Simulation summary

| formula | space group | system | method | remark | result |
|---|---|---|---|---|---|
| Cu (copper) | Fm$\bar{3}$m, no. 225 | Mn-S complex formed by replacing two Cu atoms with one Mn and one S, 108-site supercell, 4.43 Å apart, on lattice sites 4.37 Å apart, sharing 2 host neighbours | PBEsol on rescaled r2SCAN geometries | the same calculation in r2SCAN missed its lab check on indium's pairs in Cu and Ag | binding energy of the complex (positive if association is favoured) 0.026 eV |
| gaseous GeCl3(dmae) | - | name: trichloro(2-dimethylaminoethoxy)germane | G0W0@ωB97X-D3(BJ)//ωB97X-D3(BJ) | not checked against measurements | binding energy of occupied level 18, counted from the highest, with levels of like energy grouped 20.3 eV; binding energy of occupied level 19, counted from the highest, with levels of like energy grouped 22.2 eV; binding energy of occupied level 20, counted from the highest, with levels of like energy grouped 23.9 eV; binding energy of occupied level 21, counted from the highest, with levels of like energy grouped 24.2 eV; binding energy of occupied level 22, counted from the highest, with levels of like energy grouped 24.4 eV; binding energy of occupied level 23, counted from the highest, with levels of like energy grouped 24.7 eV |
| Mo$_2$C (molybdenum hemicarbide) | Pbcn, no. 60 | vacancy-mediated migration of Ge, on Mo's site, paired with a vacancy of Mo, axes a < c < b | PBEsol on r2SCAN geometries | the same calculation in r2SCAN missed its lab check | extrinsic diffusion activation energy (fixed vacancy concentration) 2.43 eV |
| bixbyite indium sesquioxide | Ia$\bar{3}$, no. 206 | complex formed by Ti replacing In and N replacing O (TiIn–NO), charge +1, spin 1/2, on the In site with 6 O at a mean 2.19 Å, about C1 symmetry, nucleus: N with 1 Ti at 2.02 Å and 3 In at 2.21 to 2.50 Å, part of the defect and with the most spin | DD-PBE0 on HSE06 geometries | this charge is never the stable one | isotropic part of the nitrogen-14 hyperfine tensor 22.3 MHz; ¹⁴N anisotropic hyperfine constant b (A∥ = a + 2b) 35.9 MHz; e²Qq/h (¹⁴N) 4.96 MHz; Voronoi spin population of the atom 0.818 electrons |
| bare (010) face of beta-Ga$_2$O$_3$ | - | N atom (in H8NSi3; bonded to 3 Si, and to Ga of the surface) of reacted trisilylamine (split into H8NSi3 (on Ga and O) and H (on Ga)), coverage 0.73 per nm² | PBEsol ΔSCF on r2SCAN+rVV10 geometries | its lab check passed, but had no case like this; the surface is metastable, as it has a lower form; other products may be lower | N 1s core-level binding energy (CLBE, from the surface's pre-adsorption vacuum level, aligned to one measured peak) 405.03 eV |
| aqueous cleavage of the Si-N bond of the silicon oxynitride cluster model Si(OSiH$_3$)(NH$_2$)$_2$-NHSiH$_3$ by HF$_2$⁻ with NH$_4$⁺ | - | 3 further explicit waters, etchant at 1 mol/L, its parts already together, an alternative to the lowest path found, associative path | ωB97M-V/C-PCM//B3LYP-D4 | this method missed its lab check; ωB97M-V's Si-N barriers are far below those from measured etch rates | Δ‡G at 25 °C (greatest increase from the reactants or any preceding local minimum) 73.3 kJ/mol |
| zinc-blende indium monophosphide | - | Cr replacing In (CrIn), net spin 3 μB at charge 0 and 4 μB at charge -1 | HISS | such values missed their lab check | E$_{em}$ for electron capture at q = 0 (vertical, if radiative) 0.82 eV; optical ionization energy (vertical) for electron detrapping from charge -1 1.26 eV; vertical emission energy for radiative hole capture at charge state -1 0.47 eV; vertical optical ionization energy, hole to the valence band, initial charge state 0 0.91 eV |
| monoclinic hafnium dioxide | P2$_1$/c, no. 14 | complex formed by Cu at an interstitial site and La replacing Hf ($\mathrm{Cu_{i}}$–$\mathrm{La_{Hf}}$), charge -1, spin 1/2, about C1 symmetry, nucleus: O with 4 Hf at 2.08 to 2.32 Å and 1 Cu at 2.23 Å, 2.23 Å from the atom with the most spin | r2SCAN on HSE06 geometries | this charge is never the stable one; in a test radical the isotropic part was over 25% off the all-electron value | isotropic hyperfine interaction with the oxygen-17 nucleus -65.9 MHz; axial component of the ¹⁷O hyperfine tensor, (A∥ − A$_{iso}$)/2 -11.5 MHz |
| Si2H6 adsorbed on Si-terminated NiSi2(111) precovered with 15.6 Ni per nm² | - | 1.15 nm² cell | r2SCAN+rVV10//rev-vdW-DF2 | the same calculation in rev-vdW-DF2 missed its lab check on clean surfaces; the surface itself rearranges; an adsorbate has partly split; it binds differently on the clean surface | change in adsorption energy relative to the clean surface (positive = weaker binding) -3.04 eV |
| amorphous InGaZnO_x (In/Ga/Zn molar ratio 1/3/6) | - | Zn atom (bonded to 4 O; 3.67 Å from the defect) (the higher in coupling of 2 such) at interstitial H (charge -1; as H on metal; nearest metals Zn at 1.7 Å, Zn at 1.9 Å, Zn at 2.0 Å, Zn at 3.1 Å and Zn at 3.4 Å) | LAK on r2SCAN geometries | such values missed their lab check; a learned potential made the glass; usually not the lowest form at this charge; includes a lasting rearrangement of the glass | ⁶⁷Zn quadrupolar coupling constant C_Q 19.2 MHz |
| solution-phase reaction [TaO(OH)$_4$(H$_2$O)]⁻ + C$_2$H$_6$O$_2$ ⇌ [Ta(C$_2$H$_4$O$_2$)(OH)$_4$]⁻ + 2 H$_2$O in water | - | ligand, in any protonation state: ethylene glycol | PBE0-D3(BJ)/SMD//B3LYP-D4 with 12 explicit outer waters | not checked against measurements, and ωB97M-V/SMD's mean absolute error on binding constants is 2.5 log units | log K value for the reaction at 25 °C 5.8 |
| Cr at the coincidence interface of Rh(111) with Al-terminated α-Al2O3(0001) | - | one solute atom per 0.75 nm², matched at 3:1 surface cells, rotated by 30°, Al2O3 strained by -2.2% and -2.2% | r²SCAN | not checked against measurements; an idealized interface, with no sites tried inside the Al2O3; the cell's two interfaces act on each other across the thin layer; the host has moments that may be an artifact | E$_{seg}$,FS (solute, bulk Rh substitutional site to Rh fracture surface, negative if bound) -0.31 eV |
| dissociation of adsorbed SiF$_2$N(CH$_3$)$_2$ into adsorbed N(CH$_3$)$_2$ and SiF$_2$ on the Si-terminated Mo$_5$Si$_3$(110) surface | - | - | harmonic transition-state theory on RPBE//rev-vdW-DF2 | - | log10 of the forward rate constant in s⁻¹ at 200 °C 9.0; log10 of the forward rate constant in s⁻¹ at 300 °C 9.9; log10 of the forward rate constant in s⁻¹ at 400 °C 10.5; log10 k$_b$ (s⁻¹ per site, unit coverages) at 300 °C 6.2 |
| amorphous gallium zinc oxide with an atomic Ga:Zn ratio of 2:1 | - | Ga atom (bonded to 5 O; to 4 O without the defect; 3.38 Å from the defect) at an O vacancy (charge +2; the missing O was bonded to 2 Ga and 1 Zn; nearest metals Ga at 1.9 Å, Ga at 2.2 Å, Zn at 2.5 Å, Ga at 3.4 Å and Ga at 3.5 Å) | r²SCAN | such values missed their lab check; a learned potential made the glass | C_Q(⁷¹Ga) 23.2 MHz; quadrupolar asymmetry 0.77 |
| amorphous InGaZnO_x (In/Ga/Zn molar ratio 10/1/1) | - | In atom (bonded to 5 O; 2.93 Å from the defect) at interstitial H (charge -1; as a hydroxyl; nearest metals Ga at 2.5 Å, In at 2.7 Å, In at 2.9 Å, In at 2.9 Å and In at 2.9 Å) | r²SCAN | such values missed their lab check, which had only other elements; a learned potential made the glass; metals trap two of the electrons, and in HSE06 such forms are almost never as stable as charge +1 | indium-115 quadrupolar coupling C_Q 324 MHz; quadrupolar asymmetry 0.69 |
| rutile germanium oxide | P4$_2$/mnm, no. 136 | Os replacing Ge (OsGe), charge 0, spin 1, about D2h symmetry | PBEsol on HSE06 geometries | - | spin population summed over all Ge atoms 0.02 electrons; spin population summed over all O atoms 0.68 electrons; spin population summed over all Os atoms 1.30 electrons |